DFT results

amorphous InGaZnO4, Ga atom (bonded to 4 O at 1.81 to 1.92 Å), defect-free, quenched sample 1 | LAK on r2SCAN geometries (remark: such values missed their lab check; a learned potential made the glass) | ⁷¹Ga QCC (C_Q): 14.4 MHz